Simulation summary

Q: What does PET-MAD (a learned potential) give for P hopping along Si³⁺-O-Si⁴⁺ at a thick rough Si(001)/SiO2 interface, model E (across 7: Si-O-Si 129°)?
A: The E$_{f}$ (relative to the atom in c-Si) is 3.52 eV and the migration barrier E$_{m}$ is 1.00 eV.

Q: What does PET-MAD (a learned potential) give for Pb hopping along Si⁰-Si²⁺-O at a Si(001)/SiO2 interface, model A (entry 38: Si-Si 2.34 Å, Si-O-Si 143°)?
A: The E$_{f}$ (relative to the atom in c-Si) is 3.86 eV and the hop reaction energy (E$_{FS}$ − E$_{IS}$) is 0.194 eV.

Q: What does PET-MAD (a learned potential) give for the Rb atom moving along O-Si⁴⁺-O around site no. 1 (Si-O-Si bridges of 117° and 117°) at the interface between Si(111) and SiO$_{2}$ in structural model A under a strain of -2.4%?
A: The E$_{f}$ (relative to the atom in c-Si) is -8.15 eV and the hop reaction energy (E$_{FS}$ − E$_{IS}$) is 5.21 eV.

Q: What does HSE06 hybrid DFT give for the Si jump along O-Si⁴⁺-O around site 8 (Si-O-Si bond angles of 129° and 153°) in Si(110)/SiO$_{2}$ interface model A strained by -0.1%?
A: The E$_{f}$ (relative to the atom in c-Si) is 3.76 eV, the hop reaction energy (E$_{FS}$ − E$_{IS}$) is 0.0576 eV and the migration barrier E$_{m}$ is 0.688 eV.

Task: estimate the PET-MAD (a learned potential) result for Mg diffusing in a-SiO$_{2}$ along the O-Si⁴⁺-O path (model E, site 50, Si-O-Si bond angles of 125° and 131°).
Answer: E$_{f}$ (relative to the atom in c-Si) -1.09 eV and migration barrier E$_{m}$ 1.56 eV

Q: What does HSE06 hybrid DFT give for interfacial gallium migration via the Si⁰-Si²⁺-O route in Si(001)/SiO$_{2}$ (structural model A, entry 32, d_Si-Si = 2.36 Å, θ_Si-O-Si = 142°)?
A: The E$_{f}$ (relative to the atom in c-Si) is 2.70 eV, the hop reaction energy (E$_{FS}$ − E$_{IS}$) is -1.80 eV and the migration barrier E$_{m}$ is 0.221 eV.

Q: What does r2SCAN (CP2K, on a learned potential's structure) give for C hopping along Si²⁺-O-Si⁴⁺ at a rough Si(001)/SiO2 interface (across 26: Si-O-Si 159°)?
A: The E$_{f}$ (relative to the atom in c-Si) is 4.07 eV, the hop reaction energy (E$_{FS}$ − E$_{IS}$) is 0.397 eV and the migration barrier E$_{m}$ is 0.397 eV.

Task: estimate the PET-MAD (a learned potential) result for As hopping along Si³⁺-O-Si³⁺ at a Si(111)/SiO2 interface, model A (across 14: Si-O-Si 136°) at -4.0% strain.
Answer: E$_{f}$ (relative to the atom in c-Si) 4.37 eV and migration barrier E$_{m}$ 0.33 eV

Q: What does PET-MAD (a learned potential) give for O hopping along Ge(for Si³⁺)-S(for O)-Ge(for Si⁴⁺) at a Si(001)/SiO2 interface, model A (across 1: Si-O-Si 118°)?
A: The E$_{f}$ (relative to the atom in c-Si) is 2.54 eV and the migration barrier E$_{m}$ is 0.632 eV.

Task: estimate the PET-MAD (a learned potential) result for Si hopping along C(for Si²⁺)-O-Si⁴⁺ at a Si(110)/SiO2 interface, model D (across 18: Si-O-Si 140°).
Answer: E$_{f}$ (relative to the atom in c-Si) 0.885 eV and hop reaction energy (E$_{FS}$ − E$_{IS}$) 2.79 eV

Q: What does PET-MAD (a learned potential) give for S migration along Si²⁺-O-Si⁴⁺ at the Si(001)/SiO$_{2}$ interface under +6.0% strain (model A, across site 15, Si-O-Si angle 142°)?
A: The E$_{f}$ (relative to the atom in c-Si) is 0.748 eV and the migration barrier E$_{m}$ is 1.33 eV.

Q: What does PET-MAD (a learned potential) give for O hopping along Ge(for Si³⁺)-CH2(for O)-Si⁴⁺ at a Si(001)/SiO2 interface, model A (across 1: Si-O-Si 118°) at +3.0% strain?
A: The E$_{f}$ (relative to the atom in c-Si) is 1.78 eV and the migration barrier E$_{m}$ is 0.851 eV.

Task: estimate the HSE06 hybrid DFT result for selenium diffusion via the O–Si⁴⁺–O path around site 21 (∠Si–O–Si = 150° and 141°) in Si(001)/SiO$_{2}$ interface model B.
Answer: E$_{f}$ (relative to the atom in c-Si) 2.20 eV, hop reaction energy (E$_{FS}$ − E$_{IS}$) -0.993 eV and migration barrier E$_{m}$ 0.416 eV

Task: estimate the r2SCAN (VASP, on a learned potential's structure) result for Ge diffusion along Si⁴⁺–N_O–Si⁴⁺ in a-SiO$_{2}$ (model G, crossing 21, ∠Si–O–Si = 130°).
Answer: E$_{f}$ (relative to the atom in c-Si) 3.49 eV and migration barrier E$_{m}$ 0 eV

Q: What does HSE06 (VASP, on a learned potential's structure) give for Si hopping along O-Si⁴⁺-S(for O) at a Si(001)/SiO2 interface, model A (around 32: Si-O-Si 167° and 165°) at -5.0% strain?
A: The E$_{f}$ (relative to the atom in c-Si) is 4.60 eV and the migration barrier E$_{m}$ is 0.0309 eV.

Task: estimate the PET-MAD (a learned potential) result for Ge migration at the model A Si(110)–SiO$_{2}$ boundary (pathway Si3+–O–Ge, Si4+ replaced by Ge, across 1, θ(Si–O–Si) = 125°) at strain ε = -1.0%.
Answer: E$_{f}$ (relative to the atom in c-Si) 3.82 eV and hop reaction energy (E$_{FS}$ − E$_{IS}$) 1.19 eV